{"formula": "Ag", "sg": "Fm-3m", "case": "Be on Ag's site at the coherent twin boundary on (111)", "xc": "r2SCAN (VASP)", "remark": "this method missed its lab check", "change in the fault energy per 1% of sites (estimated for a dilute random solution) [mJ/m²]": -0.4}